{"formula": "hexagonal Pt2Si3", "sg": "P6_3/mmc", "xc": "TASK", "N(E) within ~0.4 eV of EF [states/eV per atom]": 0.224}
{"formula": "La2BiTe", "sg": "I41/amd", "xc": "r2SCAN", "N(E) within ~0.4 eV of EF [states/eV per atom]": 0.506}
{"formula": "Mn2Rh3Ge", "sg": "P-3m1", "case": "(11-20) surface, 4.2 Å film", "xc": "PBEsol", "N(E) within ~0.2 eV of EF [states/eV per atom]": 0.889, "spin polarisation of the electronic states near the Fermi level [%]": 45.45, "largest on-site spin moment [μB]": 3.799}
{"formula": "tetragonal Ag2ZnIn", "sg": "I4/mmm", "case": "(100) surface plane, t_film = 4.1 Å", "xc": "HSE06", "remark": "doubtful", "work function [eV]": 3.89}
{"formula": "Pd5Au2Zn2", "sg": "C2/m", "case": "neutral Zn vacancy, 36-atom cell", "xc": "PBEsol", "N(E) within ~0.4 eV of EF [states/eV per atom]": 0.608}
{"formula": "orthorhombic ZnGaSnSb3", "sg": "Imm2", "case": "(100) surface plane, t_film = 8.8 Å", "xc": "r2SCAN", "remark": "doubtful: it includes the strain energy of another functional's geometry", "E_surf [J m⁻²]": 0.56}
{"formula": "rhombohedral Hf3S3Se2Te", "sg": "R3", "xc": "rVV10", "lowest Γ-point phonon frequency excluding acoustic modes (imaginary reported as negative) [cm-1]": 53.69}
{"formula": "Ta2MoVS8", "sg": "Pmm2", "case": "Cl substituting for S (next to 2 Ta and 1 V), 6.25% Cl", "xc": "PBEsol+DMFT", "largest screened d-shell local moment in the paramagnetic phase [μB]": 0.619, "maximum equal-time d-shell moment [μB]": 1.900}